First-principles data

Calculations on SmBi$_{2}$O$_{4}$Br (P4/mmm) with HSEsol (remark: 4f levels left out) yield a calculated energy gap of 2.04 eV.
Calculations on Gd$_{2}$LuNi$_{9}$ (R-3m) with r²SCAN yield a max. atomic moment of 7.11 μB, a magnetic polarization J of 0.85 T, a magnitude of the spin polarisation P at the Fermi energy of 33 % and a FM stabilisation energy against the most favourable competing order of -44 meV per magnetic atom.